Simulation summary

Formula & System & Theory & Remark & Result \\
\hline
the reaction (CH3)2NNH2* → N(CH3)2* + NH2* on Ru(0001) precovered with 5.9 CH3 per nm² & 1.02 nm² cell & r²SCAN+rVV10//rev-vdW-DF2 & the same calculation in rev-vdW-DF2 missed its lab check on clean surfaces' barriers & activation barrier from the adsorbed reactant 0.50 eV; energy of the transition state less that on the clean surface, both relative to the gas 1.10 eV \\
decomposition of surface-bound HCOOH to surface-bound CHOH and oxygen adatom on Ir(100) & - & rev-vdW-DF2 & this method missed its lab check & activation barrier from the adsorbed reactant 0.58 eV; energy of the transition state relative to the gas-phase reactant -0.27 eV \\
the reaction Rh(chd)* → Rh(cyclo[CH2CHCHCHCHCH])* + H* on Rh(100) & chd: 1,3-cyclohexadiene & r²SCAN+rVV10//rev-vdW-DF2 & the same calculation in rev-vdW-DF2 missed its lab check & activation barrier from the adsorbed reactant 0.79 eV \\